Simulation summary

compound  symmetry  case  experimental value  functional  result
tetragonal AlBN2  P-4m2  (100) surface plane, 4.2 Å thick  -  DFT (LDA)  ionization potential 5.6 eV
Cd4MgHgZn2Te8  Imm2  -  -  DFT-HSE06  average distance from Mg to its 4 nearest neighbors 2.776 Å
tetragonal SiSe2  P-4m2  nanosheet, 3-layer-thick film  bulk SiSe2 (phase not stated): band gap 2.4 eV  SCAN+rVV10  computed energy band gap 1.4 eV
Pd2P  P31m  -  -  HISS  density of states within about 0.4 eV of the Fermi energy 0.353 states/eV per atom